HSE06 + transition-state theory with r2SCAN prefactors predicts that H interstitial in low-density amorphous InGaZnO₄ (4.75 g/cm³) (168-atom cell, configuration 2) (remark: a learned potential made the glass; the activation energy is too high, to judge by measurements) has a log₁₀(D / cm² s⁻¹) at 100 °C for E_F = E_CBM, including trapping at q = -1 of -23.4.